At the DFT (PBEsol) level, EuZrS₂F₂ (P4mm, no. 99) shows a magnetic moment per atom of 1.11 μ_B/atom.
At the DFT (PBEsol) level, NaVS₂ (sodium vanadium sulfide) (C2/m, no. 12) (+1.5% (001) biaxial strain) shows a density of states within about 0.4 eV of the Fermi energy of 0.693 states/eV per atom, a highest spin magnetic moment among all atomic sites of 1.565 μB, a strain energy of 2.626 meV atom⁻¹ and a ⟨σ_∥⟩ (tension positive) of 1.584 GPa.
At the HSEsol level, Hf3GeO8 (R-3) shows a computed minimum direct energy gap of 5.809 eV.
At the DFT (PBE) level, Mg₁₄SiBi (Amm2, no. 38) shows a longest Mg bond length in the first coordination shell of 3.353 Å.